{"formula": "CuHgH₂F₈", "sg": "P1̄", "xc": "r2SCAN+rVV10", "magnetic moment [μB per atom]": 0.03}
{"formula": "Mo₂Mn₄Al₃C₃", "sg": "C2/c", "xc": "r2SCAN meta-GGA", "magnetic moment [μB per atom]": 0.01}
{"formula": "Ca3Co2Te2O12", "sg": "P1", "xc": "r2SCAN+U", "magnetic moment [μB per atom]": 0.00}
{"formula": "Ti3PdPt2", "sg": "Cmmm", "xc": "r2SCAN meta-GGA", "magnetic moment [μB per atom]": 0.00}